Relaxed structures from a DFT study of these cases, among others:
- the reaction HF(g) → HF(surface, split or whole) on a rearranged form of bare β-Si3N4(0001), after adsorbing 0.7 HF per nm²
- the reaction HF(g) → HF(surface, split or whole) on a rearranged form of bare β-Si3N4(0001), after adsorbing 1.3 HF per nm²
- the reaction HF(g) → HF(surface, split or whole) on a rearranged form of bare β-Si3N4(0001), after adsorbing 2.7 HF per nm²
- the removal of one surface atom as NH3(g) on a rearranged form of bare β-Si3N4(0001), after adsorbing 2.7 HF per nm²
- the reaction HF(g) → HF(surface, split or whole) on a rearranged form of bare β-Si3N4(0001), after adsorbing 4.7 HF per nm²
- the removal of one surface atom as SiF4(g) on a rearranged form of bare β-Si3N4(0001), after adsorbing 4.7 HF per nm²
- the removal of one surface atom as NH3(g) on a rearranged form of bare β-Si3N4(0001), after adsorbing 4.7 HF per nm²
- the reaction HF(g) → HF(surface, split or whole) on a rearranged form of bare β-Si3N4(0001), after adsorbing 6.0 HF per nm²

They can include metastable forms and reference structures, such as a clean host or a free molecule. Learned potentials proposed many of the starting structures, and made any amorphous part.

The surface at one coverage (FH19N60Si45), relaxed in r2SCAN+rVV10 with the first 60 atoms held:
125
Lattice="13.1581 0 0 -6.5791 11.3953 0 0 0 27" pbc="T T F"
H 10.907 0.976 2
H 6.859 1.361 2
H 1.971 1.461 2
H 4.328 4.775 2
H 0.28 5.159 2
H 8.55 5.26 2
H -2.251 8.573 2
H 6.859 8.958 2
H 1.971 9.058 2
H 4.546 1.866 2.36
H -0.657 2.727 2.36
H 9.269 3.005 2.359
H -2.033 5.664 2.36
H 5.922 6.525 2.36
H 2.689 6.803 2.359
H 4.546 9.463 2.36
H -0.657 10.323 2.36
H -3.89 10.602 2.359
N 8.772 0 3.197
Si 10.487 0.212 3.197
Si 7.731 1.379 3.197
Si 1.52 2.207 3.197
N -0.203 2.392 3.197
N 4.609 2.426 3.197
N 8.752 2.779 3.197
N 2.193 3.798 3.197
Si 3.908 4.011 3.197
Si 1.152 5.177 3.197
Si 8.099 6.006 3.197
N -1.97 6.225 3.197
N 6.376 6.191 3.197
N 2.173 6.577 3.197
N -4.386 7.597 3.197
Si -2.672 7.809 3.197
Si 7.731 8.975 3.197
Si 1.52 9.804 3.197
N -0.203 9.989 3.197
N 4.609 10.023 3.197
N -4.406 10.375 3.197
N 4.386 0 4.649
N 10.985 1.02 4.649
N 1.97 1.372 4.649
N 6.783 1.406 4.649
Si 5.059 1.591 4.649
Si -1.152 2.42 4.649
Si 9.251 3.586 4.649
N -2.193 3.799 4.649
N 4.406 4.818 4.649
N 0.203 5.205 4.649
N 8.549 5.171 4.649
Si -1.52 5.389 4.649
Si 5.427 6.218 4.649
Si 2.672 7.384 4.649
N 4.386 7.597 4.649
N -2.173 8.617 4.649
N 1.97 8.969 4.649
N 6.782 9.003 4.649
Si 5.059 9.188 4.649
Si -1.152 10.017 4.649
Si -3.908 11.183 4.649
Si 10.495 0.204 6.067
Si 7.805 1.316 6.069
Si 1.444 2.172 6.119
N 4.735 2.447 6.146
N -0.246 2.497 6.104
N 8.767 2.774 6.101
N 2.234 3.704 6.086
Si 3.919 4.003 6.068
Si 1.232 5.106 6.065
Si 8.021 5.98 6.115
N -1.842 6.252 6.148
N 6.331 6.283 6.103
N 2.192 6.567 6.098
N 8.808 7.505 6.086
Si -2.674 7.805 6.066
Si 7.804 8.916 6.088
Si 1.446 9.778 6.112
N 4.718 10.041 6.14
N -0.249 10.082 6.104
N -4.377 10.363 6.095
N 2.228 11.308 6.084
N 10.755 1.313 7.313
N 4.183 5.106 7.318
N -2.419 8.913 7.328
N 1.615 1.203 7.512
N 8.2 5.016 7.519
N 1.623 8.807 7.509
N 6.991 1.117 7.626
Si 5.319 1.72 7.647
Si -1.204 2.527 7.565
Si 9.275 3.674 7.573
N 0.421 4.92 7.625
Si -1.247 5.515 7.638
Si 5.376 6.334 7.566
Si 2.704 7.467 7.568
N 6.983 8.724 7.608
Si 5.327 9.317 7.636
Si -1.211 10.146 7.554
Si -3.903 11.24 7.584
N 4.407 0.201 7.796
N -2.163 4.003 7.793
N 4.411 7.797 7.788
Si 0.417 0.4 8.609
Si 6.988 4.196 8.598
Si 0.44 8.004 8.597
N 5.515 3.06 8.722
N -1.052 6.854 8.727
N 5.513 10.671 8.699
Si 8.246 1.391 8.839
Si 1.675 5.188 8.838
Si 10.984 0.601 8.884
Si 4.405 4.399 8.889
Si -2.11 8.211 8.851
N -0.663 1.71 9.035
N 8.328 3.083 8.965
N 5.92 5.501 9.033
N 1.758 6.88 8.965
N -0.649 9.306 9.021
N -4.829 10.665 8.966
Si -5.176 8.99 9.069
N 9.417 0.472 9.487
N 2.842 4.27 9.495
N -3.702 8.099 9.494
H -3.876 7.513 10.304
F 7.038 8.607 10.28

The surface at one coverage (F2H20N60Si45), relaxed in r2SCAN+rVV10 with the first 60 atoms held:
127
Lattice="13.1581 0 0 -6.5791 11.3953 0 0 0 27" pbc="T T F"
H 10.907 0.976 2
H 6.859 1.361 2
H 1.971 1.461 2
H 4.328 4.775 2
H 0.28 5.159 2
H 8.55 5.26 2
H -2.251 8.573 2
H 6.859 8.958 2
H 1.971 9.058 2
H 4.546 1.866 2.36
H -0.657 2.727 2.36
H 9.269 3.005 2.359
H -2.033 5.664 2.36
H 5.922 6.525 2.36
H 2.689 6.803 2.359
H 4.546 9.463 2.36
H -0.657 10.323 2.36
H -3.89 10.602 2.359
N 8.772 0 3.197
Si 10.487 0.212 3.197
Si 7.731 1.379 3.197
Si 1.52 2.207 3.197
N -0.203 2.392 3.197
N 4.609 2.426 3.197
N 8.752 2.779 3.197
N 2.193 3.798 3.197
Si 3.908 4.011 3.197
Si 1.152 5.177 3.197
Si 8.099 6.006 3.197
N -1.97 6.225 3.197
N 6.376 6.191 3.197
N 2.173 6.577 3.197
N -4.386 7.597 3.197
Si -2.672 7.809 3.197
Si 7.731 8.975 3.197
Si 1.52 9.804 3.197
N -0.203 9.989 3.197
N 4.609 10.023 3.197
N -4.406 10.375 3.197
N 4.386 0 4.649
N 10.985 1.02 4.649
N 1.97 1.372 4.649
N 6.783 1.406 4.649
Si 5.059 1.591 4.649
Si -1.152 2.42 4.649
Si 9.251 3.586 4.649
N -2.193 3.799 4.649
N 4.406 4.818 4.649
N 0.203 5.205 4.649
N 8.549 5.171 4.649
Si -1.52 5.389 4.649
Si 5.427 6.218 4.649
Si 2.672 7.384 4.649
N 4.386 7.597 4.649
N -2.173 8.617 4.649
N 1.97 8.969 4.649
N 6.782 9.003 4.649
Si 5.059 9.188 4.649
Si -1.152 10.017 4.649
Si -3.908 11.183 4.649
Si 10.484 0.21 6.066
Si 7.807 1.314 6.084
Si 1.446 2.182 6.112
N -0.249 2.475 6.104
N 4.72 2.452 6.142
N 8.779 2.763 6.092
N 2.224 3.71 6.087
Si 3.903 4.008 6.065
Si 1.222 5.12 6.088
Si 8.028 5.971 6.117
N -1.86 6.243 6.14
N 6.332 6.286 6.104
N 2.196 6.568 6.095
N 8.809 7.506 6.087
Si -2.663 7.802 6.068
Si 7.808 8.907 6.065
Si 1.444 9.77 6.119
N -0.247 10.082 6.104
N 4.738 10.051 6.148
N -4.393 10.368 6.098
N 2.23 11.3 6.089
N 10.738 1.321 7.329
N 4.152 5.125 7.324
N -2.406 8.914 7.316
N 1.63 1.214 7.514
N 8.204 4.997 7.507
N 1.623 8.803 7.518
N 6.985 1.128 7.606
Si 5.331 1.715 7.627
Si -1.206 2.555 7.555
Si 9.266 3.635 7.577
N 0.397 4.921 7.608
Si -1.261 5.516 7.636
Si 5.371 6.345 7.554
Si 2.678 7.439 7.582
N 6.994 8.715 7.625
Si 5.324 9.311 7.638
Si -1.201 10.129 7.566
Si -3.873 11.263 7.565
N 4.413 0.202 7.789
N -2.176 3.997 7.791
N 4.409 7.799 7.797
Si 0.437 0.4 8.589
Si 7.025 4.201 8.601
Si 0.414 7.99 8.601
N 5.523 3.067 8.702
N -1.069 6.869 8.697
N 5.524 10.65 8.726
Si 11.049 0.615 8.849
Si 4.471 4.416 8.845
Si -4.904 8.982 8.834
Si -2.173 8.198 8.884
N -0.645 1.704 9.018
N 8.337 3.064 8.963
N 5.931 5.511 9.02
N 1.748 6.863 8.963
N -0.659 9.302 9.032
N -4.822 10.675 8.962
Si 7.986 1.39 9.065
Si 1.403 5.187 9.066
N 9.456 0.499 9.494
N 2.877 4.3 9.49
N -3.738 8.065 9.493
F 7.037 1.018 10.278
H 2.708 3.707 10.296
F 0.459 4.803 10.279
H 2.703 11.297 10.296

The surface at one coverage (F4H22N60Si45), relaxed in r2SCAN+rVV10 with the first 60 atoms held:
131
Lattice="13.1581 0 0 -6.5791 11.3953 0 0 0 27" pbc="T T F"
H 10.907 0.976 2
H 6.859 1.361 2
H 1.971 1.461 2
H 4.328 4.775 2
H 0.28 5.159 2
H 8.55 5.26 2
H -2.251 8.573 2
H 6.859 8.958 2
H 1.971 9.058 2
H 4.546 1.866 2.36
H -0.657 2.727 2.36
H 9.269 3.005 2.359
H -2.033 5.664 2.36
H 5.922 6.525 2.36
H 2.689 6.803 2.359
H 4.546 9.463 2.36
H -0.657 10.323 2.36
H -3.89 10.602 2.359
N 8.772 0 3.197
Si 10.487 0.212 3.197
Si 7.731 1.379 3.197
Si 1.52 2.207 3.197
N -0.203 2.392 3.197
N 4.609 2.426 3.197
N 8.752 2.779 3.197
N 2.193 3.798 3.197
Si 3.908 4.011 3.197
Si 1.152 5.177 3.197
Si 8.099 6.006 3.197
N -1.97 6.225 3.197
N 6.376 6.191 3.197
N 2.173 6.577 3.197
N -4.386 7.597 3.197
Si -2.672 7.809 3.197
Si 7.731 8.975 3.197
Si 1.52 9.804 3.197
N -0.203 9.989 3.197
N 4.609 10.023 3.197
N -4.406 10.375 3.197
N 4.386 0 4.649
N 10.985 1.02 4.649
N 1.97 1.372 4.649
N 6.783 1.406 4.649
Si 5.059 1.591 4.649
Si -1.152 2.42 4.649
Si 9.251 3.586 4.649
N -2.193 3.799 4.649
N 4.406 4.818 4.649
N 0.203 5.205 4.649
N 8.549 5.171 4.649
Si -1.52 5.389 4.649
Si 5.427 6.218 4.649
Si 2.672 7.384 4.649
N 4.386 7.597 4.649
N -2.173 8.617 4.649
N 1.97 8.969 4.649
N 6.782 9.003 4.649
Si 5.059 9.188 4.649
Si -1.152 10.017 4.649
Si -3.908 11.183 4.649
Si 10.437 0.212 6.044
N 2.244 3.748 5.983
Si 7.79 1.325 6.092
Si 1.509 2.228 6.09
N -0.211 2.426 6.1
N 4.733 2.436 6.148
N 8.808 2.748 6.1
Si 3.918 3.989 6.054
Si 1.233 5.112 6.06
Si 8.035 5.986 6.122
N 6.336 6.271 6.106
N 2.188 6.549 6.068
N 8.776 7.543 6.128
Si -2.685 7.817 6.115
Si 7.766 8.954 6.118
Si 1.444 9.763 6.112
N -0.265 10.032 6.118
N 4.594 10.032 6.097
N -4.413 10.418 6.131
N 2.19 11.309 6.075
N -1.87 6.242 6.151
N 10.802 1.213 7.349
N 4.153 5.072 7.328
Si -1.19 2.477 7.532
N 8.226 4.997 7.506
Si 5.37 6.286 7.54
Si 2.682 7.369 7.536
N 1.696 8.783 7.486
N -2.45 8.864 7.462
N 6.789 8.891 7.527
Si 5.083 9.233 7.528
N 6.993 1.123 7.62
N 1.985 1.505 7.554
Si 5.327 1.686 7.647
Si 9.29 3.638 7.577
N 0.443 4.875 7.591
Si -1.21 5.483 7.616
Si -1.203 10.105 7.586
Si -3.906 11.291 7.575
N 4.363 7.692 7.723
N 4.415 0.157 7.825
N -2.137 3.953 7.774
Si 7.038 4.179 8.596
Si 0.526 7.984 8.565
N 5.533 3.039 8.72
N -0.933 6.838 8.663
Si 11.152 0.492 8.862
Si 4.481 4.384 8.855
N 1.804 6.835 8.945
N 5.261 10.312 8.903
Si 1.08 1.213 8.997
N -0.579 1.637 8.968
N 8.362 3.059 8.958
N 5.941 5.484 9.009
Si -1.932 8.183 8.966
N -0.521 9.3 9.004
Si 6.946 9.779 8.988
N -4.979 10.93 8.96
Si 8.042 1.375 9.07
Si 1.436 5.169 9.059
N 9.53 0.517 9.504
N 2.902 4.306 9.517
N -3.086 7.958 10.154
F 7.099 0.998 10.286
F 1.736 1.861 10.294
H 2.721 3.683 10.297
F 0.468 4.786 10.256
F 7.117 8.854 10.266
H 2.761 11.298 10.291
H -3.844 8.591 10.353
H -2.94 7.294 10.897

The surface at one coverage (F7H25N60Si45), relaxed in r2SCAN+rVV10 with the first 60 atoms held:
137
Lattice="13.1581 0 0 -6.5791 11.3953 0 0 0 27" pbc="T T F"
H 10.907 0.976 2
H 6.859 1.361 2
H 1.971 1.461 2
H 4.328 4.775 2
H 0.28 5.159 2
H 8.55 5.26 2
H -2.251 8.573 2
H 6.859 8.958 2
H 1.971 9.058 2
H 4.546 1.866 2.36
H -0.657 2.727 2.36
H 9.269 3.005 2.359
H -2.033 5.664 2.36
H 5.922 6.525 2.36
H 2.689 6.803 2.359
H 4.546 9.463 2.36
H -0.657 10.323 2.36
H -3.89 10.602 2.359
N 8.772 0 3.197
Si 10.487 0.212 3.197
Si 7.731 1.379 3.197
Si 1.52 2.207 3.197
N -0.203 2.392 3.197
N 4.609 2.426 3.197
N 8.752 2.779 3.197
N 2.193 3.798 3.197
Si 3.908 4.011 3.197
Si 1.152 5.177 3.197
Si 8.099 6.006 3.197
N -1.97 6.225 3.197
N 6.376 6.191 3.197
N 2.173 6.577 3.197
N -4.386 7.597 3.197
Si -2.672 7.809 3.197
Si 7.731 8.975 3.197
Si 1.52 9.804 3.197
N -0.203 9.989 3.197
N 4.609 10.023 3.197
N -4.406 10.375 3.197
N 4.386 0 4.649
N 10.985 1.02 4.649
N 1.97 1.372 4.649
N 6.783 1.406 4.649
Si 5.059 1.591 4.649
Si -1.152 2.42 4.649
Si 9.251 3.586 4.649
N -2.193 3.799 4.649
N 4.406 4.818 4.649
N 0.203 5.205 4.649
N 8.549 5.171 4.649
Si -1.52 5.389 4.649
Si 5.427 6.218 4.649
Si 2.672 7.384 4.649
N 4.386 7.597 4.649
N -2.173 8.617 4.649
N 1.97 8.969 4.649
N 6.782 9.003 4.649
Si 5.059 9.188 4.649
Si -1.152 10.017 4.649
Si -3.908 11.183 4.649
N 8.766 0.004 6.115
Si 10.488 0.199 6.094
Si 7.732 1.392 6.101
Si 1.511 2.212 6.094
N -0.22 2.383 6.108
N 4.631 2.418 6.107
N 8.757 2.794 6.104
N 2.199 3.805 6.114
Si 3.923 3.999 6.102
Si 1.175 5.198 6.061
Si 8.091 6.01 6.093
N -1.947 6.21 6.111
N 6.361 6.174 6.106
N 2.175 6.609 6.107
N -4.38 7.596 6.104
Si -2.66 7.801 6.104
Si 7.743 8.982 6.092
Si 1.494 9.812 6.063
N -0.226 9.978 6.097
N 4.631 10.019 6.104
N -4.412 10.398 6.103
N 10.945 1.019 7.549
N 1.993 1.413 7.547
N 0.22 5.138 7.519
N 8.575 5.192 7.539
N 2.043 9.028 7.512
N 6.806 8.97 7.541
N 6.8 1.389 7.56
Si 5.072 1.57 7.571
Si -1.167 2.4 7.573
Si 9.245 3.599 7.569
N 4.375 4.814 7.564
Si -1.497 5.378 7.575
Si 5.416 6.206 7.575
Si 2.663 7.41 7.626
N 4.397 7.596 7.639
N -2.186 8.598 7.557
Si 5.086 9.176 7.566
Si -1.149 9.993 7.622
Si -3.909 11.202 7.567
N -2.199 11.391 7.626
N -2.192 3.795 7.671
Si 1.393 5.252 8.746
Si 1.376 9.977 8.748
N 8.718 2.727 8.946
N -4.449 10.339 8.947
Si 10.478 0.206 8.993
Si 7.711 1.368 9.027
Si 1.534 2.229 8.989
N -0.15 2.361 8.954
N 4.577 2.464 8.951
Si 3.925 4.02 9.028
Si 8.123 6.016 8.981
N 6.438 6.153 8.95
N -1.922 6.264 8.984
N 2.151 6.637 9.017
Si -2.659 7.808 9.01
Si 7.754 8.94 8.98
N -0.199 10.034 8.988
N 4.621 10.078 8.952
N -4.363 7.581 9.131
N 2.188 3.829 9.186
N 2.198 11.384 9.201
H 4.616 1.928 9.81
H -0.639 2.462 9.835
H 9.148 3.028 9.812
H -2.138 5.671 9.779
H 5.97 6.409 9.812
H 4.701 9.56 9.818
H -3.921 10.555 9.785
F 8.64 5.185 10.244
F 10.938 1.047 10.269
F 2.025 1.434 10.274
F 6.798 1.438 10.317
F 4.421 4.791 10.317
F -2.237 8.614 10.303
F 6.791 8.913 10.252

The surface at one coverage (F9H27N60Si45), relaxed in r2SCAN+rVV10 with the first 60 atoms held:
141
Lattice="13.1581 0 0 -6.5791 11.3953 0 0 0 27" pbc="T T F"
H 10.907 0.976 2
H 6.859 1.361 2
H 1.971 1.461 2
H 4.328 4.775 2
H 0.28 5.159 2
H 8.55 5.26 2
H -2.251 8.573 2
H 6.859 8.958 2
H 1.971 9.058 2
H 4.546 1.866 2.36
H -0.657 2.727 2.36
H 9.269 3.005 2.359
H -2.033 5.664 2.36
H 5.922 6.525 2.36
H 2.689 6.803 2.359
H 4.546 9.463 2.36
H -0.657 10.323 2.36
H -3.89 10.602 2.359
N 8.772 0 3.197
Si 10.487 0.212 3.197
Si 7.731 1.379 3.197
Si 1.52 2.207 3.197
N -0.203 2.392 3.197
N 4.609 2.426 3.197
N 8.752 2.779 3.197
N 2.193 3.798 3.197
Si 3.908 4.011 3.197
Si 1.152 5.177 3.197
Si 8.099 6.006 3.197
N -1.97 6.225 3.197
N 6.376 6.191 3.197
N 2.173 6.577 3.197
N -4.386 7.597 3.197
Si -2.672 7.809 3.197
Si 7.731 8.975 3.197
Si 1.52 9.804 3.197
N -0.203 9.989 3.197
N 4.609 10.023 3.197
N -4.406 10.375 3.197
N 4.386 0 4.649
N 10.985 1.02 4.649
N 1.97 1.372 4.649
N 6.783 1.406 4.649
Si 5.059 1.591 4.649
Si -1.152 2.42 4.649
Si 9.251 3.586 4.649
N -2.193 3.799 4.649
N 4.406 4.818 4.649
N 0.203 5.205 4.649
N 8.549 5.171 4.649
Si -1.52 5.389 4.649
Si 5.427 6.218 4.649
Si 2.672 7.384 4.649
N 4.386 7.597 4.649
N -2.173 8.617 4.649
N 1.97 8.969 4.649
N 6.782 9.003 4.649
Si 5.059 9.188 4.649
Si -1.152 10.017 4.649
Si -3.908 11.183 4.649
N 8.772 0 6.103
Si 10.488 0.203 6.092
Si 7.738 1.385 6.093
Si 1.51 2.211 6.092
N -0.218 2.386 6.104
N 4.622 2.416 6.104
N 8.755 2.795 6.104
N 2.193 3.799 6.103
Si 3.909 4.001 6.092
Si 1.159 5.184 6.092
Si 8.089 6.009 6.093
N -1.958 6.215 6.104
N 6.361 6.184 6.104
N 2.176 6.593 6.104
N -4.386 7.597 6.103
Si -2.67 7.799 6.092
Si 7.738 8.982 6.093
Si 1.51 9.808 6.093
N -0.218 9.983 6.104
N 4.622 10.013 6.104
N -4.403 10.391 6.104
N 10.949 1.029 7.536
N 1.996 1.399 7.536
N 6.793 1.371 7.536
N 4.37 4.827 7.536
N 0.213 5.169 7.536
N 8.575 5.197 7.536
N -2.209 8.626 7.536
N 1.996 8.996 7.536
N 6.793 8.967 7.536
Si 5.076 1.589 7.571
Si -1.162 2.406 7.571
Si 9.244 3.602 7.571
Si -1.503 5.388 7.571
Si 5.417 6.205 7.571
Si 2.665 7.4 7.571
Si 5.076 9.186 7.571
Si -1.162 10.003 7.571
Si -3.914 11.199 7.571
N 4.386 0 7.673
N -2.193 3.798 7.673
N 4.386 7.597 7.673
N -0.14 2.352 8.945
N 4.613 2.501 8.946
N 8.686 2.744 8.946
N 6.439 6.15 8.945
N -1.966 6.3 8.946
N 2.106 6.543 8.946
N -0.14 9.948 8.945
N 4.613 10.098 8.946
N -4.473 10.341 8.946
Si 10.464 0.231 8.982
Si 7.726 1.35 8.981
Si 1.547 2.218 8.982
Si 3.885 4.029 8.982
Si 1.147 5.148 8.981
Si 8.126 6.016 8.982
Si -2.694 7.828 8.982
Si 7.726 8.947 8.981
Si 1.547 9.815 8.982
N 8.772 0 9.132
N 2.193 3.799 9.132
N -4.386 7.597 9.132
H 4.649 1.982 9.814
H -0.607 2.588 9.812
H 9.12 3.034 9.814
H -1.93 5.78 9.814
H 5.972 6.387 9.812
H 2.54 6.833 9.814
H 4.649 9.578 9.814
H -0.607 10.184 9.813
H -4.04 10.632 9.814
F 10.924 1.073 10.255
F 6.767 1.326 10.254
F 2.046 1.399 10.254
F 4.345 4.871 10.255
F 0.188 5.125 10.254
F 8.626 5.197 10.254
F -2.234 8.67 10.255
F 6.767 8.923 10.254
F 2.046 8.995 10.254

The surface at one coverage (F14H32N60Si45), relaxed in r2SCAN+rVV10 with the first 60 atoms held:
151
Lattice="13.1581 0 0 -6.5791 11.3953 0 0 0 27" pbc="T T F"
H 10.907 0.976 2
H 6.859 1.361 2
H 1.971 1.461 2
H 4.328 4.775 2
H 0.28 5.159 2
H 8.55 5.26 2
H -2.251 8.573 2
H 6.859 8.958 2
H 1.971 9.058 2
H 4.546 1.866 2.36
H -0.657 2.727 2.36
H 9.269 3.005 2.359
H -2.033 5.664 2.36
H 5.922 6.525 2.36
H 2.689 6.803 2.359
H 4.546 9.463 2.36
H -0.657 10.323 2.36
H -3.89 10.602 2.359
N 8.772 0 3.197
Si 10.487 0.212 3.197
Si 7.731 1.379 3.197
Si 1.52 2.207 3.197
N -0.203 2.392 3.197
N 4.609 2.426 3.197
N 8.752 2.779 3.197
N 2.193 3.798 3.197
Si 3.908 4.011 3.197
Si 1.152 5.177 3.197
Si 8.099 6.006 3.197
N -1.97 6.225 3.197
N 6.376 6.191 3.197
N 2.173 6.577 3.197
N -4.386 7.597 3.197
Si -2.672 7.809 3.197
Si 7.731 8.975 3.197
Si 1.52 9.804 3.197
N -0.203 9.989 3.197
N 4.609 10.023 3.197
N -4.406 10.375 3.197
N 4.386 0 4.649
N 10.985 1.02 4.649
N 1.97 1.372 4.649
N 6.783 1.406 4.649
Si 5.059 1.591 4.649
Si -1.152 2.42 4.649
Si 9.251 3.586 4.649
N -2.193 3.799 4.649
N 4.406 4.818 4.649
N 0.203 5.205 4.649
N 8.549 5.171 4.649
Si -1.52 5.389 4.649
Si 5.427 6.218 4.649
Si 2.672 7.384 4.649
N 4.386 7.597 4.649
N -2.173 8.617 4.649
N 1.97 8.969 4.649
N 6.782 9.003 4.649
Si 5.059 9.188 4.649
Si -1.152 10.017 4.649
Si -3.908 11.183 4.649
N 8.776 0 6.122
Si 10.486 0.196 6.098
Si 7.742 1.379 6.102
Si 1.508 2.206 6.092
N -0.217 2.383 6.099
N 4.586 2.412 6.091
N 8.78 2.785 6.097
N 2.188 3.789 6.112
Si 3.902 3.999 6.089
Si 1.167 5.178 6.087
Si 8.09 6.014 6.089
N -1.957 6.217 6.107
N 6.367 6.183 6.1
N 2.216 6.545 6.083
N -4.384 7.605 6.132
Si -2.657 7.809 6.106
Si 7.724 8.988 6.102
Si 1.504 9.805 6.104
N -0.226 10.005 6.107
N 4.624 10.009 6.119
N -4.416 10.392 6.104
N 10.974 1.014 7.55
N 1.963 1.393 7.548
N 6.738 1.406 7.474
Si 9.289 3.627 7.509
N 4.393 4.799 7.545
N 0.232 5.196 7.543
N 8.561 5.179 7.537
Si 2.673 7.373 7.548
N 2.006 8.922 7.46
N 4.356 0.013 7.639
Si 5.05 1.594 7.557
Si -1.149 2.4 7.566
N -2.171 3.798 7.641
Si -1.481 5.39 7.566
Si 5.422 6.19 7.564
N 4.395 7.573 7.647
N -2.17 8.617 7.568
N 6.774 8.994 7.561
Si 5.04 9.173 7.596
Si -1.158 10.037 7.586
Si -3.927 11.202 7.566
H 7.245 1.46 8.348
H 1.447 9.188 8.281
F 8.785 2.834 8.797
N 6.438 6.158 8.942
N -4.451 10.329 8.946
F 8.888 0.173 9.01
Si 10.483 0.266 9.018
Si 1.54 2.236 8.984
N -0.144 2.398 8.954
N 4.618 2.47 8.972
Si 3.906 4.009 8.994
Si 1.171 5.169 8.989
Si 8.115 6.008 8.976
N -1.984 6.258 8.952
N 2.134 6.559 8.962
Si -2.685 7.795 8.988
Si 7.746 8.941 8.978
N -0.136 9.977 8.958
N 4.517 10.033 9.033
N 2.208 3.806 9.145
N 8.779 7.579 9.144
H 0.424 10.78 9.202
H -0.596 2.85 9.743
H 4.465 1.879 9.782
H -2.031 5.683 9.786
H 5.968 6.473 9.783
H 2.731 6.717 9.767
H -0.469 9.516 9.79
H -3.959 10.579 9.796
F 8.58 5.156 10.25
F 2.033 1.403 10.257
F 4.369 4.848 10.268
F 0.205 5.131 10.258
F -2.211 8.603 10.284
F 6.821 8.929 10.278
N 10.863 0.98 10.494
Si 4.179 9.308 10.538
F 4.431 7.742 10.571
H 11.827 0.813 10.761
F 10.848 3.479 10.895
F 2.639 9.44 10.867
F 8.596 1.75 11.255
Si 10.114 2.177 11.532
F 4.93 9.88 11.791
H 8.702 4.247 12.061
N 9.205 3.61 12.674
F 10.801 1.722 12.905
H 9.883 4.151 13.201
H 8.544 3.205 13.327
